When Rb2Hg2UBr6 [C2/m] is calculated with r2SCAN+rVV10, the electron effective mass m* is 36.00 m_e.
We ran r2SCAN+U on Ac2MgCoO6 [Fm-3m] and found that its electron effective mass m* is 32.00 m_e.
When K3Re2NCl10 [I4/mmm] is calculated with r2SCAN+rVV10, the electron effective mass m* is 2.50 m_e.
When K3La3PaS8 [R-3m] is calculated with r2SCAN+rVV10, the electron effective mass m* is 1.30 m_e.